DFT results

When the reaction C4H11OSi* + H* → C4H12OSi at a full inhibitor layer of butylsilane (bound by SiH3(nBu) + H* → SiC4H11* + H2; 2.7 per nm²) on non-crystalline Al2O3 with 7.2 surface OH groups per square nanometer (1.11 nm² surface unit cell) is calculated with transition-state theory on optB88-vdW//r2SCAN+rVV10 (remark: r2SCAN+rVV10 missed its lab check on layers' densities and losses; one patch of a glass that a learned potential made; the loss may only thin the layer; the reference surface relaxed to a lower form; the slab has a lower form), the log10 of the site-normalized net reaction rate in s⁻¹ at 150 °C, with competing channels neglected is -1.5, the log10 of the site-normalized net reaction rate in s⁻¹ at 250 °C, with competing channels neglected is 2.5, the log10 of the site-normalized net reaction rate in s⁻¹ at 350 °C, with competing channels neglected is 5.1 and the log10 of the site-normalized net reaction rate in s⁻¹ at 450 °C, with competing channels neglected is 7.0.

We ran HSE06 on a P_{O} center in α-quartz silicon dioxide (space group No. 154) (charge +1, spin 1, about C1 symmetry, nucleus: O with 2 Si at 1.59 to 1.62 Å, 3.09 Å from the atom with the most spin) (remark: the ground state is unsure) and found that its smallest-magnitude principal value of the ¹⁷O hyperfine tensor is -0.10 MHz, its ¹⁷O HFC principal value A_ii (second largest in magnitude) is -0.79 MHz, its largest-magnitude principal value of the ¹⁷O hyperfine tensor is -9.03 MHz and its core spin-polarisation contribution to A_iso(¹⁷O) is 2.44 MHz.

When Mo on Hf's site in monoclinic HfO2 (space group P21/c) (charge -1, spin 3/2, about C1 symmetry) is calculated with HSE06, the total hafnium spin population is 0.06 electrons, the total molybdenum spin population is 2.44 electrons and the total oxygen spin population is 0.49 electrons.

When an extra Na atom in ordinary-density amorphous SiO2 built by bond switching (E_F at midgap) is calculated with PBEsol on r2SCAN geometries (remark: not checked against measurements; the glass is a bond-switching model), the q of the most stable charge state is 1 e.

We ran HSE06 on the P_{Si}–C_{N} complex in beta-silicon nitride (space group No. 176) (charge +1, spin 1/2, on the N site with 3 Si at a mean 1.73 Å, about Cs symmetry, nucleus: P with 3 N at 1.66 Å and 1 C at 1.74 Å, part of the defect, 1.74 Å from the atom with the most spin) (remark: the isotropic part lacks core polarization) and found that its ³¹P A-tensor principal component of least magnitude is -81.6 MHz, its median-magnitude eigenvalue of A(³¹P) is -92.7 MHz and its strongest principal phosphorus-31 hyperfine coupling is -99.3 MHz.

We ran HSE06 on MgAlSi (space group No. 62) (r²SCAN meta-GGA geometry, axes labelled c, a, b from longest to shortest) and found that its (ρ₀λ)_a, constant mean free path is 38.1 ×10⁻¹⁶ Ω m², its ρ₀λ product along b (constant mean free path approximation) is 10.2 ×10⁻¹⁶ Ω m², its resistivity–mean free path product for transport along c, constant-λ approximation is 12.9 ×10⁻¹⁶ Ω m² and its ρ_0λ from the directionally averaged conductivity in the constant-mean-free-path approximation is 14.8 ×10⁻¹⁶ Ω m².

When Cl atom loss from gaseous ZnCl(O2CH) upon electron attachment, with rearrangement of the Zn(O2CH)⁻ fragment is calculated with PBE0-D3(BJ)//ωB97X-D3(BJ) (remark: not checked against measurements), the thermochemical onset at 0 K is 2.43 eV.

When defect complex of an oxygen vacancy and an added fluorine atom near the a-HfO2/a-In2O3 heterointerface (d_int = 1.0 Å (in a-HfO2, from interface #1)) is calculated with HSE06 (remark: one site in one model; a lower structure may be missing; not checked against measurements), the E_b(F) at E_F = E_V of a-In2O3 (vs. free F atom, E_b > 0 means bound) is 3.00 eV, the fluorine binding energy (positive when bound, relative to the free atom) for a midgap Fermi level in amorphous In2O3 is 4.01 eV and the detachment energy of fluorine as a free atom when the Fermi level lies at the conduction band edge of amorphous In2O3 is 5.03 eV.

When a Zn atom (neighbours O at 1.96, 1.98 and 1.98 Å; nearest metal Zn at 2.94 Å; 1.77 Å from the defect) at an O vacancy (charge +1; the missing O was bonded to 2 Ga and 1 Zn; nearest metals Zn at 1.8 Å, Ga at 1.8 Å, Ga at 2.8 Å, Ga at 3.7 Å and In at 3.9 Å) in amorphous InGaZnO4 with a low mass density of 5.24 g cm⁻³ is calculated with r2SCAN (remark: a learned potential made the glass; this form is never the stable one in HSE06), the local s spin magnetization inside the PAW sphere is 0.020 electrons, the atomic p spin population (PAW sphere) is 0.022 electrons and the d-orbital spin population in the atom's PAW sphere is 0.012 electrons.

When the gas-phase dissociative ionization e⁻ + Sb(NMe2) → Sb⁺ + NMe2 + 2 e⁻ is calculated with B2GP-PLYP-D3(BJ)//ωB97X-D3(BJ) (remark: not checked against measurements; a ground state's spin is unsure; an atom's spin-orbit lowering may be too small), the thermochemical onset at 0 K is 10.51 eV.

We ran r2SCAN on the V_{Ga}–Ge_{Ga} complex in gallium(III) nitride (GaN) (most stable geometry for each charge state) (remark: not checked against measurements) and found that its minimum eigenvalue of the elastic dipole tensor P(q = -2), electron chemical potential at the VBM (positive for a defect that expands the host) is 0.1 eV, its median eigenvalue of P_ij for q = -2 and E_F = E_v (positive = lattice expansion) is 0.6 eV and its largest eigenvalue of the defect force-dipole tensor at charge -2, with the Fermi level at the valence band edge (positive when the defect expands the lattice) is 4.9 eV.

We ran r2SCAN+rVV10 on the reaction [C4H12NSi]H* + MoCl5 → [C4H12NSi]MoCl4* + HCl at a full inhibitor layer of bis(dimethylamino)dimethylsilane (bound by SiMe2(NMe2)2 + 2 H* → SiC4H13N* + C2H7N; 2.0 per nm²), less one molecule per cell, on amorphous WO3 surface bearing 4.1 OH groups per square nanometer, a model of the native oxide on W metal (1.46 nm² surface unit cell) (remark: not checked against measurements; one patch of a glass that a learned potential made) and found that its reaction energy from the separated reactants to the adsorbed products is 0.94 eV and its overall reaction energy, separated reactants to separated products is 1.53 eV.